We ran PBEsol on rescaled r2SCAN geometries on one Ar atom captured by the Ti monovacancy in orthorhombic titanium monosilicide in Pnma (Ar with 7 Si and 4 Ti neighbors, including vacancy formation, chemical potentials from gaseous Ar and pure Ti) (remark: not checked against measurements) and found that its solution energy (without zero-point energy) is 8.82 eV and its solution energy (with zero-point energy from r2SCAN) is 8.86 eV. When the reaction Co(iPr-amd)2* → Co(CH3CH(CH3)NC(CH2)NCH(CH3)CH3)(iPr-amd)* + H* on Co/Si-terminated CoSi2(110) (iPr-amd: N,N'-diisopropylacetamidinate) is calculated with rev-vdW-DF2 (remark: the barrier may be far too high, as the path may not begin at the reactant's lowest pose), the C-H distance in the transition state (breaking bond) is 1.48 Å, the magnitude of the transition state's imaginary frequency (rigid slab) is 858 cm-1, the net Bader charge on the adsorbate in the transition state is -0.73 e and the zero-point correction to the forward barrier is -0.12 eV. We ran PBEsol (partly with r2SCAN force constants) + T-matrix and Boltzmann transport on Mn on Zn's site in wurtzite ZnO in P63mc (charge +1, 4 unpaired electrons, no free-carrier scattering, 1e20 defects/cm³, averaged over directions) (remark: the same calculation in r2SCAN missed its lab check on dopants that give free carriers; leaves out scattering by the defect's spin or reorientation; from a small supercell, whose images affect the defect strongly; sensitive to a small gap between the defect's levels) and found that its lattice thermal conductivity at 300 K (with only the defect's mass change) is 46.0 W/(m K). We ran r2SCAN on cubic cobalt in Fm-3m ([111] tensile deformation with full transverse and shear relaxation) (remark: not checked against measurements; the functionals may not fail in the same way; in PBEsol an instability sets in before the peak) and found that its engineering tensile strain at the peak stress is 15 %. We ran HSE06 on an In DB (neighbors: 2 P, 1 O) near the Al2O3/InP(001) interface (In-terminated InP) (0.4 Å into the InP from interface 2, the lower cation-terminated (001) face of InP against Al2O3, total charge +1, reaction: In-H + H in a bond of the channel → bare In + H2) (remark: one path at one site in one model; the bonds that change differ from those named; the reactants have a lower arrangement; not checked against measurements) and found that its energy of the initial state relative to the neutral dangling bond alone, H2 in the gas and a hole at the valence edge of InP is -0.73 eV. When GeH4 adsorption on clean P4_2/mnm TiO2(110) (not dissociated, surface concentration 0.87E14 cm-2) is calculated with r2SCAN+rVV10 (remark: at best metastable, as a reacted form is lower in r2SCAN+rVV10), the net Bader charge on the adsorbate is 0.06 e and the vacuum level shift on adsorption is -0.44 eV. When the reaction HCOOH* → HCO* + OH* on Rh(211) precovered with 1.7 (MeCp) per nm² (1.78 nm² cell) is calculated with r2SCAN+rVV10//rev-vdW-DF2 (remark: the same calculation in rev-vdW-DF2 missed its lab check on clean surfaces' barriers; the layer has a lower arrangement that the search missed; any barrier to entering the layer is left out; the slab's lower magnetic state isn't used), the energy of the transition state relative to the gas-phase reactant is -0.65 eV. When NH3(a) + Cl(a) → NH2(a) + HCl(a) on Ni2Al3(10-11) (Al-terminated) is calculated with harmonic transition-state theory on optB88-vdW//rev-vdW-DF2 (remark: the same calculation in rev-vdW-DF2 missed its lab check on barriers), the log10 of the backward rate constant in s⁻¹ (300 °C, per site at unit coverages) is 9.0. When the point defect Vac_Si in tetragonal tungsten disilicide in I4/mmm is calculated with RPBE (remark: the same calculation in r2SCAN missed its lab check on diffusion in compounds), the migration barrier (in the basal plane) is 0.62 eV and the migration barrier (along c) is 1.12 eV. We ran r2SCAN+rVV10 on the reaction Si-O + HCl → Si-Cl + H-O of one molecule with one Si-O bond in amorphous phase of Zn2SiO4 (at one 1.63 Å bond picked for a low transition state, with the attacked Si bonded to 4 O, and the leaving O to 1 Si and 2 Zn at angles of 98° and 110° to the bond, before the molecule comes) (remark: a learned potential made the glass) and found that its Bader charge of the attacked Si is 3.22 e and its Bader charge of the leaving O is -1.48 e. We ran HSE06 on the point defect Re_Ga in monoclinic IGZO in P2/m (Ga and Zn ordered in rows, charge +1, spin 3/2, about C1 symmetry, nucleus: O with 1 Ga at 1.87 Å, 1 Re at 1.99 Å and 1 Zn at 2.08 Å, 1.99 Å from the atom with the most spin) and found that its isotropic ¹⁷O hyperfine coupling a is -22.2 MHz, its axial ¹⁷O hyperfine coupling b (A∥ = a + 2b) is 4.10 MHz, its quadrupole coupling eQVzz/h of ¹⁷O is 5.20 MHz, its field-gradient asymmetry η is 0.49, its net spin on the atom (in its Voronoi cell) is 0.145 electrons and its net s spin on the atom (in its PAW sphere) is 0.007 electrons. When an ordered monolayer of the carboxylic acid C5H10O2 (R-COOH → RCOO* + ½ H2, R = butyl) on Al(111) (clean surface) (surface density 4.84 molecules per nm², 1 in each cell) is calculated with BEEF-vdW on rev-vdW-DF2 geometries (remark: this kind of calculation missed its lab check; such changes were mostly too negative; a thicker slab binds a little more weakly), the change in work function on coating is -1.69 eV. We ran r2SCAN on the point defect P_Ge in α-quartz germania in P3121 (charge +1, C2 symmetry, local vibrational mode: the 6th highest of 9, in a phonon gap) (remark: may lie within the host's longitudinal optical band) and found that its share of the mode's kinetic energy (on the defect's P) is 0.27, its share of the mode's kinetic energy (on an O 1.54 Å from the defect's P, the highest in share of 4 such) is 0.25, its share of the mode's kinetic energy (on an O 1.54 Å from the defect's P, the 2nd highest in share of 4 such) is 0.21, its share of the mode's kinetic energy (on an O 1.54 Å from the defect's P, the 3rd highest in share of 4 such) is 0.07, its share of the mode's kinetic energy (on an O 1.54 Å from the defect's P, the 4th highest in share of 4 such) is 0.06 and its share of the mode's kinetic energy (on a nearby Ge, the higher in share of 2 such) is 0.04. When the transition state in the aqueous oxidation of the Ge-Si bond of GeH3-SiH3 (a cluster model of SiGe) by peracetic acid with HF (3 further explicit waters, etchant at 1 mol/L, its parts already together, one-step oxidation; at this point: Ge-O forms, Si-O forms, Ge-Si breaks, O-O breaks and H transfer) is calculated with B3LYP-D4/C-PCM, the Ge-Si distance (bond to the leaving group) is 2.494 Å, the magnitude of the imaginary frequency is 549 cm-1, the Ge-O distance (forming bond) is 2.669 Å and the angle between the forming bond and the bond to the leaving group is 42 degrees. When La-substituted polar orthorhombic HfO2 with La on 6.25% of cation sites and 1.56% of the O sites vacant to compensate it ((111) thin film, in-plane biaxial strain -1%, one Hf30La2O63 quasirandom supercell, homogeneous ferroelectric switching with the path passing through the tetragonal polymorph) is calculated with PBEsol (remark: not checked against measurements; the tetragonal structure is distorted), the switching barrier is 72.9 meV per formula unit, the energy of the reversed state relative to the start, with the dopants left in place is 45.9 meV per formula unit and the spontaneous polarization (half the charge switched along c) is 49.4 μC/cm². We ran ωB97X-D3(BJ) on the product complex of the gas-phase ligand exchange Rh(C2H4)2(acac) + GeH4 → RhH(C2H4)2 + GeH3OC(CH3)(CHC(CH3)(O)) (singlet; acac: acetylacetonate) and found that its entropy at 298 K and 1 bar relative to the separated reactants is -140.5 J/(mol K) and its total Hirshfeld charge on the first reactant's atoms is -0.16 e.